Simulation summary

PBEsol predicts that VPdSi [P6₃/mmc] has a calculated E_gap of 0.00 eV.

HSE06 predicts that Ti3AuN [Pm-3m] (+3% biaxial strain in the (001) plane) has a calculated E_gap of 0.00 eV.

SCAN gives CaZnOTe [P6₃mc] a calculated E_gap of 1.87 eV.

HSE06 gives TaNbZn₂ [P4/mmm] a calculated E_gap of 0.00 eV.

evGW0@r2SCAN gives Co₄P₄SeS₃ [R3] a calculated E_gap of 1.78 eV.

SG4 predicts that TiNb₄ [C2/m] has a calculated E_gap of 0.00 eV.

PBEsol predicts that La2AuGe [Amm2] has a calculated E_gap of 0.00 eV.

optB86b-vdW predicts that GaSiTe [C2/m] has a calculated E_gap of 0.52 eV.

HSE06 gives Li3ClBr2 [Imm2] a calculated E_gap of 6.29 eV.

SCAN gives rock-salt gallium monophosphide [Fm-3m] a calculated E_gap of 0.00 eV. Measurements on GaP (F-43m) find a band gap of 2.24 eV (p-type).

HISS predicts that AlB2-type hafnium diboride has a calculated E_gap of 0.00 eV. Measurements on it find a band gap of 0 eV (a metal, no gap).

mBEEF predicts that Ru2NiAl3 [P4/mmm] has a calculated E_gap of 0.00 eV.

optB88-vdW gives Ti₂TaSi₃ [P2/m] a calculated E_gap of 0.00 eV.

HSE06 predicts that Ba2AlTaO6 [Fm-3m] (on the lattice of Sr2AlTaO6) has a calculated E_gap of 5.29 eV.

HSE06 predicts that Mg3CdS4 [Cmmm] has a calculated E_gap of 2.56 eV.

GFN1-xTB (tight binding) predicts that zinc-blende SiGe (+2.25% uniaxial strain along [110]) has a calculated E_gap of 0.21 eV. In the lab, Si0.5Ge0.5 (alloy, amorphous) shows an optical gap of 1.43 eV (film, hydrogenated a-Si,Ge:H, about 50 at.% Ge, magnetron sputtered, Tauc plot).

B3PW91 gives SnSbO₂I [I4mm] a calculated E_gap of 2.45 eV.

PBEsol+SOC gives Rb₃ClBr₂ [P-3m1] a calculated E_gap of 4.17 eV.

DD-RSH-CAM gives In2Sb2S3Se3 [R3m] (on the lattice of Bi2Sb2S3Se3) a calculated E_gap of 1.25 eV.

HSE06 gives YZrIn₄ [F-43m] a calculated E_gap of 0.00 eV.

HSE06 predicts that CsNaCdO₂ [C2/m] has a calculated E_gap of 2.69 eV.

HSEsol gives In₂NP [P3m1] a calculated E_gap of 0.00 eV.

rev-vdW-DF2 gives CsSn₂F₅ [I4/mmm] a calculated E_gap of 2.98 eV.

HSE06 gives AgIn3As2Se2 [P-4m2] a calculated E_gap of 0.48 eV.